{"compound": "an N vacancy with added H near the interface of Si3N4 on the polar faces of GaN", "system": "3.9 Å into the GaN from interface 1, the Ga face, (0001), of GaN against Si3N4", "method": "HISS", "remark": "one site in one model; a metastable level in HSE06; the passivant doesn't stay bonded at the defect; the same calculation in HSE06 missed its lab check", "transition level above valence band of GaN (+2/+1) [eV]": 2.83}
{"compound": "V_O near the HfO₂/GaN(0001) interface", "system": "3.5 Å into the amorphous HfO2 from interface 2, the N face, (000-1), of GaN against HfO2, at a site bonded to 4 Hf", "method": "DFT-r2SCAN", "remark": "one site in one model; one charge is only metastable; includes a wider rearrangement of the stack; a nearby site is lower; a lower state of another sort isn't counted; not converged with the cell's size; a lower structure may be missing; the same calculation in HSE06 missed its lab check", "transition level above valence band of GaN (+2/+1) [eV]": 4.03, "transition level above valence band of GaN (+2/0) [eV]": 3.37}
{"compound": "near-interface V_O, SiO₂ on the polar faces of GaN", "system": "1.2 Å into the amorphous SiO2 from interface 1, the Ga face, (0001), of GaN against SiO2", "method": "TASK", "remark": "one site in one model; a metastable level in HSE06; the same calculation in HSE06 missed its lab check", "transition level above valence band of GaN (+2/+1) [eV]": 1.99, "transition level above valence band of GaN (+1/0) [eV]": 1.45}
{"compound": "interstitial O near the interface of Al2O3 on GaN(0001)", "system": "3.8 Å into the amorphous Al2O3 from interface 1, the Ga face, (0001), of GaN against Al2O3, bonded to 2 Al + 1 Ga at charge 0, bonded to 2 Al + 1 Ga at charge -2", "method": "DFT-HSE06", "remark": "one site in one model; includes a wider rearrangement of the stack; the defect moves or rebonds away from this site; this method missed its lab check", "transition level above valence band of GaN (0/-2) [eV]": 0.95, "transition level below conduction band of GaN (0/-2) [eV]": 2.26, "transition level above valence band of amorphous Al2O3 (0/-2) [eV]": 1.49, "transition level below conduction band of amorphous Al2O3 (0/-2) [eV]": 3.95}
{"compound": "near-interface Ga vacancy in a pseudomorphic Al₀.₅Ga₀.₅N/GaN(0001) heterostructure", "system": "1.0 Å into the Al0.5Ga0.5N from interface 2, the N face, (000-1), of GaN against Al0.5Ga0.5N, at a site bonded to 4 N", "method": "DFT-r2SCAN", "remark": "one site in one model; the same calculation in HSE06 missed its lab check", "transition level above valence band of GaN (0/-1) [eV]": 0.82, "transition level above valence band of GaN (-1/-2) [eV]": 1.27, "transition level above valence band of GaN (-2/-3) [eV]": 1.60}
{"compound": "an Al vacancy near the interface of pseudomorphic Al0.25Ga0.75N on GaN(0001)", "system": "4.2 Å into the Al0.25Ga0.75N from interface 1, the Ga face, (0001), of GaN against Al0.25Ga0.75N, at a site bonded to 4 N", "method": "HISS", "remark": "one site in one model; a metastable level in HSE06; a broken-symmetry spin state; the same calculation in HSE06 missed its lab check", "transition level above valence band of GaN (+1/0) [eV]": 1.48}
{"compound": "V_O near the Al₂SiO₅/GaN(0001) interface", "system": "0.8 Å into the amorphous Al2SiO5 from interface 1, the Ga face, (0001), of GaN against Al2SiO5", "method": "DFT-HSE06", "remark": "one site in one model; this method missed its lab check", "transition level above valence band of GaN (+1/0) [eV]": 2.73}